Computed values

DFT (r2SCAN) gives CrCuAu6 [P4/mmm, #123] a Cr 3d partial density of states at the Fermi level per eV per Cr atom of 0.25, a Cu 3d partial density of states at the Fermi level per eV per Cu atom of 0.047 and an Au 5d partial density of states at the Fermi level per eV per Au atom of 0.095.

r²SCAN+rVV10 gives RbTl2CeI8 [P-1, #2] a density of states at the Fermi level of 0.34 per eV per atom.

r²SCAN+rVV10 predicts that Cs2MoO2S2 [P21/c, #14] has an energy above the ground-state hull of 7 meV atom⁻¹, a crystal binding energy relative to isolated atoms of 4.53 eV/atom and a volumetric mass density of 3.85 g/cm^3.

r²SCAN+U predicts that RbK2UBr6 [R3, #146] has a mean Rb Bader volume of 29.6 Å^3, a mean K Bader volume of 22.8 Å^3, a mean U Bader volume of 23.2 Å^3 and a mean Br Bader volume of 46.2 Å^3.

DFT (r2SCAN) predicts that Zr4Cu2S [C2/m, #12] has a shear modulus μ of 49.7 GPa, a Young's modulus E of 132 GPa, a Poisson coefficient of 0.32, a volumetric mass density of 6.59 g/cm^3, a bulk modulus B of 124 GPa and a universal anisotropy index A^U of 0.80.

r²SCAN+rVV10 gives La6SeCl8 [R-3, #148] an electron occupation of the 3p subshell per chlorine atom of 5.2 and a band center ε_3p − EF of occupied Cl states of -6.11 eV.

r²SCAN+U predicts that BaZnCrF7 [P21/c, #14] has a mean Ba Bader volume of 23.3 Å^3, a mean Zn Bader volume of 8.6 Å^3, a mean Cr Bader volume of 7.5 Å^3 and a mean F Bader volume of 13.0 Å^3.

DFT (r2SCAN) predicts that Hf3MnRu2 [P4/mmm] has a shear modulus μ of 94.8 GPa, a Young's modulus E of 237 GPa, a Poisson coefficient of 0.25, a volumetric mass density of 13 g/cm^3, a bulk modulus B of 159 GPa and a universal anisotropy index A^U of 0.16.

DFT (r2SCAN) gives LaNiRhP2 [P4/nmm] a ΔEf of -1.16 eV/atom.

r²SCAN shifted to the HSE06 gap gives KNaS2O7 [P-1, #2] a long-wavelength index of refraction of 1.55, an ε_inf of 2.39, an optical constant n at 589 nm of 1.56, a birefringence Δn at long wavelengths of 0.006, a birefringence (λ = 589 nm) of 0.006 and a constringence of 81.

hybrid DFT (HSE06) predicts that ordered W0.75Mo0.25SeS [P-6m2, #187] has a calculated lowest direct bandgap of 0.90 eV, a calculated SOC-corrected band gap of 0.60 eV and a calculated spin-orbit-corrected direct band-gap energy of 0.60 eV.

r²SCAN+rVV10 gives K4H3Br [P-3m1, #164] a minimum K–H interatomic distance of 2.87 Å and a minimum K–Br interatomic distance of 3.19 Å.